We ran hybrid DFT (HSE06) on the (101) facet of Pt4Sn [#87] (10.2 Å film) and found that its calculated energy band gap is 0.00 eV.